We ran BEEF-vdW on rescaled rev-vdW-DF2 geometries on near-surface diffusion of atomic N into the Cu(111) slab (2.0 N atoms/nm², from its most stable site on the surface to that up to 2.15 Å deep) and found that its overall energy barrier without zero-point correction is 0.56 eV.